Simulation summary

At the r2SCAN+rVV10 level, a gain peak (mostly the antisymmetric Si-O stretch of O bonded to two Si) in the infrared difference spectrum (after less before, reacting groups only, field normal to the surface, 20 cm-1 line width) of the step Si-O-H* + HfCl4 → Si-O-HfCl3* + HCl (earlier: SiCl4 binds at O-H and loses Cl as HCl, then H2O replaces the grafted group's Cl with OH, releasing HCl (three times)) on (101)-oriented alpha-cristobalite SiO2 with 4.9 Q3 Si-OH surface sites per nm² (1.6 nm² surface cell) (remark: such values missed their lab check in r2SCAN+rVV10; the product may have lower forms) shows an ω_harm of 1176 1/cm.
At the r2SCAN+rVV10 level, the band of the Hf-O stretch of OH bonded to Hf (mixed with the symmetric Al-O stretch of OH bonded to two Al and Hf; one mode per cell) at the reacting site after the step O-HfCl3* + H2O → O-HfCl2(OH)* + HCl (earlier: HfCl4 binds at O-H and loses Cl as HCl) on (0001)-oriented α-Al2O3 with a hydroxylated surface (15.3 bridging OH sites/nm²) (1.4 nm² surface cell) (remark: such values missed their lab check in r2SCAN+rVV10; the product may have lower forms; less sure, as it couples to atoms that were held) shows an ω_harm of 596 1/cm and a harmonic frequency with H replaced by D of 586 1/cm.
At the r2SCAN meta-GGA level, the (B_Ga–Zn_Ga) defect complex in cubic gallium arsenide (charge -1, Cs symmetry, local vibrational mode: the 2nd highest of 3) shows a harmonic vibrational wavenumber of 485 1/cm, a harmonic frequency calculated in the 64-atom host supercell with one k-point of 494 1/cm and a harmonic local-mode frequency with boron-10 substituted for the defect's boron-11 atom of 507 1/cm.
At the r2SCAN+rVV10 level, a gain peak (mostly the antisymmetric deformation of CH3 bonded to C) in the infrared difference spectrum (after less before, reacting groups only, field normal to the surface, 20 cm-1 line width) of the step AlMe2(OiPr) → AlMe(OiPr)* + Me* on clean Mo(110) (1.1 nm² surface cell) (remark: such values missed their lab check in r2SCAN+rVV10; the product may have lower forms) shows an ω_harm of 1471 1/cm.
According to DFT (PBEsol), the band of the symmetric Ge-Cl stretch of Cl bonded to Ge (mixed with the Ge-Si stretch of Si bonded to Ge and three Si; motion of the slab's own bonds; one mode per cell) at the reacting site after the step GeCl4(g) → GeCl3* + Cl* (at two bonded surface atoms (bare Si and bare Si)) on otherwise H-passivated (110) surface of Si (1.3 nm² surface cell) (remark: the product may have lower forms; less sure, as it couples to atoms that were held) has an ω_harm of 403 1/cm.
At the HSE06 hybrid DFT level, Cl on Se's site next to O on Se's site in 2H-WSe2 [P63/mmc] (2H polytype, at the measured lattice, charge 0, Cs symmetry, local vibrational mode: the 2nd highest of 4) shows a harmonic frequency calculated in the 72-atom host supercell with one k-point of 510 1/cm.
At the RPBE at r2SCAN's lattice level, the (Al_La–Hf_La) defect complex in A-lanthana (charge +1, C1 but nearly Cs symmetry, local vibrational mode: the highest of 5, mainly a stretch of O-Al) (remark: its lab check passed, but had no case like this) shows a harmonic vibrational wavenumber of 677 1/cm.
At the r2SCAN+rVV10 level, the band of the symmetric Si-N stretch of NH bonded to two Si (mixed with the motion of the slab's own bonds; one mode per cell) at the reacting site after the step N-H* + SiCl4 → N-SiCl3* + HCl on (0001)-oriented β-Si3N4 with 6.0 NH2 and 6.0 NH surface species per nm² (1.5 nm² surface cell) (remark: such values missed their lab check in r2SCAN+rVV10; the product may have lower forms; less sure, as it couples to atoms that were held) shows an ω_harm of 769 1/cm and a harmonic frequency with H replaced by D of 756 1/cm.
At the RPBE at r2SCAN's lattice level, O on F's site next to a vacancy of F in CaF2 [Fm-3m] (charge +1, C2v symmetry, local vibrational mode: the only one) (remark: may lie within the host's longitudinal optical band) shows a harmonic vibrational wavenumber of 455 1/cm.
At the RPBE at r2SCAN's lattice level, P on Ge's site next to a vacancy of Ge in α-quartz GeO2 [P3121] (charge -1, C1 symmetry, local vibrational mode: the 2nd highest of 6 found about its light atoms, mainly a stretch of O-P) (remark: its lab check passed, but had no case like this; further local modes may be missing; may lie within the host's longitudinal optical band) shows a harmonic vibrational wavenumber of 942 1/cm.
At the rev-vdW-DF2 level, the band of the bend of GeH bonded to three Ge (2 modes per cell) beside the reacting site before the step GeH4(g) → GeH3* + H* (at two bonded surface atoms (bare Ge and bare Ge)) on otherwise H-passivated (110) surface of Ge (1.4 nm² surface cell) shows an intensity-weighted ⟨ν̃_harm⟩ of 547 1/cm.
At the HSE06 at r2SCAN's lattice level, the (Be_Ga–V_Sb) defect complex in zinc-blende gallium antimonide [F-43m] (charge 0, Cs symmetry, local vibrational mode: the highest of 3) shows a harmonic frequency calculated in the 64-atom host supercell with one k-point of 527 1/cm.